Computed values

tetragonal ScZrSi (scandium zirconium silicide) (#129) was studied in DFT-r2SCAN, where its Im ε_inter at ħω = 3 eV equals 12 and its Im ε_inter at ħω = 5 eV equals 7.7.

Within DFT-r2SCAN, orthorhombic LaMgB (lanthanum magnesium boride) (#63) is found to have an Im ε_inter at ħω = 3 eV of 8.1 and an Im ε_inter at ħω = 5 eV of 5.5.

Within DFT-r2SCAN, tetragonal TiVGe (titanium vanadium germanide) (#139) is found to have an Im ε_inter at ħω = 3 eV of 14 and an Im ε_inter at ħω = 5 eV of 10.

triclinic Ga (elemental gallium) (#2) was studied in DFT-r2SCAN, where its Im ε_inter at ħω = 0.5 eV equals 75, its Im ε_inter at ħω = 0.75 eV equals 47, its Im ε_inter at ħω = 1 eV equals 42, its Im ε_inter at ħω = 1.25 eV equals 42, its Im ε_inter at ħω = 1.5 eV equals 40 and its Im ε_inter at ħω = 2 eV equals 36.